Simulation summary

monoclinic HfO2, (S_{O} + S_{O}) complex, defect charge 0, O site with CN = 3, host d(O–Hf) = 2.04–2.14 Å
functional: r2SCAN
Bader charge of one Hf atom 1.9 Å from the defect center: 2.44 e
Bader charge of one O atom 2.4 Å from the defect center: -1.29 e
Bader charge of one O atom 2.6 Å from the defect center: -1.34 e
Bader charge of one Hf atom 2.7 Å from the defect center: 2.56 e
Bader charge of one Hf atom 2.8 Å from the defect center: 2.58 e
Bader charge of one O atom 3.0 Å from the defect center: -1.35 e

Si-doped InGaZnO4 (R3m, 4% of Zn sites, 4.9×10²⁰ cm⁻³), crystal with separate Ga and Zn layers, neutral dopants in a periodic supercell, undoped r2SCAN lattice parameters, C_s site symmetry, without SOC
functional: TASK on r2SCAN geometries
remark: not checked against measurements
carrier group velocity at the Fermi surface divided by that of the pristine host band, corrected for the array's zone folding: 1
unfolded spectral weight at the Fermi level: 96 %
relative Si weight in the band's Fermi-surface states: 0.1 %
projected weight of the undoped band on the atom to be replaced, at the Fermi surface: 0.3 %

otherwise H-covered Si(110), reaction SiH3Cl(g) → SiH2Cl* + H* (dissociative adsorption) at two top atoms that face each other across a trough (bare Si and bare Si), 1.25 nm² cell
functional: RPBE//r2SCAN+rVV10
remark: r2SCAN+rVV10 missed its lab check on barriers
E_a (relative to the adsorbed state): 0.32 eV
saddle-point energy relative to the separated reactants: 0.45 eV
reverse barrier: 2.27 eV
overall energy barrier (largest rise from any state to a later one): 0.45 eV

cubic W in #229, W-site S at an edge dislocation with b ∥ ⟨100⟩, dislocation with b = ⟨100⟩ lying along ⟨011⟩ in the (011) slip plane, defect–image distance 8.9 Å along the line
functional: PBEsol
remark: the same calculation in r2SCAN missed its lab check
defect–dislocation binding energy, positive for attraction: 3.05 eV

amorphous Ga-Zn mixed oxide with a molar Ga-to-Zn ratio of 1:1, O atom (bonded to 2 Ga and 1 Zn; 3.77 Å from the defect) at interstitial H (charge -1; as a hydroxyl; nearest metals Ga at 2.5 Å, Zn at 2.6 Å, Zn at 2.7 Å, Ga at 2.7 Å and Ga at 3.6 Å)
functional: LAK on r2SCAN geometries
remark: such values missed their lab check; a learned potential made the glass; metals trap two of the electrons; includes a lasting rearrangement of the glass
¹⁷O QCC (C_Q): 5.31 MHz

initial complex of RhF6 with Ga(CH3)3 on the gas-phase ligand-exchange pathway to Rh(CH3)F5 + Ga(CH3)2F, quartet spin state
functional: ωB97X-D3(BJ)
S − ΣS(free reactants) at 298 K, 1 bar: -134.0 J/(mol K)
F–Ga bond length (additional bond between the reactants): 2.11 Å
F-Ga Mayer bond order (extra bond between the reactants): 0.27
net charge of the first reactant fragment from Hirshfeld population analysis: -0.36 e
net spin population on the first reactant fragment: 2.01

amorphous SiO2 with 4.1 OH/nm², band of the rock of CH2 bonded to C and N (mixed with the rock of CH3 bonded to C; the lower in wavenumber of 2 such; 2 modes per cell) at the reacting site before the step O-H* + (O)2Hf(NEtMe)2* → (O)3Hf(NEtMe)* + HNEtMe (earlier: Hf(NEtMe)4 binds at O-H and loses NEtMe as HNEtMe, then the grafted group loses NEtMe as HNEtMe to another O-H), 1.5 nm² surface cell
functional: PBEsol
remark: such values missed their lab check in r2SCAN+rVV10; one small patch, and a learned potential made the glass
harmonic band position averaged over modes with intensities as weights: 769 cm-1

amorphous In-Zn mixed oxide with a molar In-to-Zn ratio of 2:1, In atom (bonded to 5 O; 3.89 Å from the defect) at interstitial H (charge -1; as H on metal; nearest metals In at 1.9 Å, In at 2.0 Å, Zn at 2.9 Å, In at 3.1 Å and In at 3.1 Å)
functional: LAK on r2SCAN geometries
remark: such values missed their lab check, which had only other elements; a learned potential made the glass; usually not the lowest form at this charge
¹¹⁵In quadrupolar coupling constant C_Q: 237 MHz